* methyl-terminated amorphous SiO2 with residual OH (2.8 Si-CH3 and 1.4 OH per nm²), a model of SiOCH, reaction O-H* + HfCp(NMe2)3 → O-Hf(NMe2)3* + CpH (HfCp(NMe2)3 = (cyclopentadienyl)tris(dimethylamido)hafnium), 1.45 nm² slab cell, gas phase at 10 Pa: transition-state theory on ωB97M-V//r2SCAN+rVV10 (remark: r2SCAN+rVV10 missed its lab check on sticking probabilities; one patch of a glass that a learned potential made; the slab may have a lower form; with estimated vibrations) log10 of the net rate per site in s⁻¹, ignoring competing reactions (150 °C) -6.2, log10 of the net rate per site in s⁻¹, ignoring competing reactions (250 °C) -5.7, log10 of the net rate per site in s⁻¹, ignoring competing reactions (350 °C) -5.3, log10 of the net rate per site in s⁻¹, ignoring competing reactions (450 °C) -5.0